LDA (VWN) run on C15 NbCr2 (space group Fd-3m) finished: theoretical bandgap energy = 0.0 eV